Calculated properties

| Crystal | Space group | Case | Functional | Remark | Substitution energy [eV] |
|---|---|---|---|---|---|
| Ga4SnS7 | Pc, monoclinic | Cl(S) (site 4 of 7), 1 out of 14 | r²SCAN | - | 1.46 |
| HgMg3Se4 | P-43m, cubic | As(Se), 1 out of 16 | GGA-PBEsol | - | 2.60 |
| W4Ti2CN5 | P3m1, trigonal | Cl(C), 1 out of 4 | r²SCAN | doubtful: the cell may not be fully relaxed | 2.06 |
| Lu2Ge2O7 | C2/m, monoclinic | N(O) (site 3 of 3), 1 out of 21 | HSE | - | 5.08 |